First-principles data

ordered MgSn₀.₅Si₀.₅As₂ (I-4, no. 82) by DFT (PBEsol) => computed band gap 1.02 eV
Cs2PtF6 (Fm-3m), on the lattice of Cs2NiF6 by DFT (PBEsol) => static dielectric constant 5.0
Ca1 Cu2 O3 (Cmmm, no. 65) by MACE-MPA-0 (machine-learned potential) => volume 12.2 Å³/atom
beta-ZrSi (Cmcm, no. 63), +2.25% axial strain along [100] at fixed cross-section by r2SCAN meta-GGA => density of states within about 0.2 eV of the Fermi level 0.262 states/eV per atom, mean Fermi velocity 4.776 10⁵ m/s, energy relative to the unstrained cell 6.370 meV/atom, uniaxial stress, positive in tension 5.045 GPa
Ba2 La1 O6 Sb1 (R-3, no. 148), biaxially strained by -1.5% in the (0001) plane by rSCAN => mean electron effective mass 0.66 m_e
Ba2BiSbO6 (C2/m) by LAK => hole mass (harmonic mean over directions) 0.790 m_e
Al1 Cu10 Pt1 (P-62m, no. 189) by r2SCAN meta-GGA => volume 12.1 Å³/atom
Ta4CO2N (P4/mmm) by DFT (PBEsol) => volume 11.3 Å³/atom
Ba1 Mg1 Sr2 Te4 (P-1, no. 2) by SevenNet-l3i5 (machine-learned potential) => volume 36.7 Å³/atom
C₁₀H₁₀F₆ClN₂P (C2/m, no. 12) by r²SCAN+rVV10+SOC => volume 11.1 Å³/atom
C7H13ClN2O5 (P21/c), +3.6% shear strain between [001] and [010] by PBE0 (remark: doubtful: the cell may not be fully relaxed) => computed smallest direct gap 6.909 eV
Ge4 Mg1 Sr1 (P6/mmm, no. 191) by r2SCAN meta-GGA => volume 22.0 Å³/atom